Simulation summary

| compound | space group | method | V/N [Å³ per atom] |
|---|---|---|---|
| ZrVBi | I4/mmm | GGA-PBEsol | 20.9 |